Computed values

## PtGeS in Pmn21
r2SCAN results
calculated band gap: 0.16 eV

## SrNCl in C2/m, monoclinic
r2SCAN+rVV10 results
density: 3.36 g/cm³
cohesive energy: 4.39 eV/atom
states at Fermi level: 0.197 per eV per atom